Calculated properties

## praseodymium palladium platinum boride (PrPdPtB) (P3212)
GGA-PBE results
calculated density: 10.68 g/cm³
energy relative to competing phases: 10 meV atom⁻¹
DOS(E_F): 0.31 per eV per atom